DFT results

compound, system, functional, remark, formation energy [eV]
willemite-II silicon nitride, "neutral vacant Si site, 28-atom cell, N-rich growth conditions", PBE, doubtful, 7.76